Computed values

SnZn$_{2}$S$_{4}$ (space group I$\bar{4}$2m); derived from the RPA on formation and cohesion (on PBEsol's orbitals); RPA formation energy per S atom: -1.31 eV
Ga$_{2}$Be$_{3}$B$_{2}$S$_{9}$ (space group P1); derived from the RPA on formation and cohesion (on PBEsol's orbitals); RPA formation energy per S atom: -1.58 eV
BeCuS$_{2}$ (space group P$\bar{4}$m2); derived from the RPA on formation and cohesion (on PBEsol's orbitals); RPA formation energy per S atom: -1.42 eV